Calculated properties

C14H18ClNO2 (P-1) | r²SCAN+rVV10 | ΔE$_f$ -0.19 eV atom⁻¹
Ca$_2$Pd$_6$As$_3$ (P-62m, No. 189) | DFT-r2SCAN | unsigned quadrupole coupling constant (QCC) of As 13.8 MHz | highest nuclear quadrupole resonance frequency of arsenic 7.62 MHz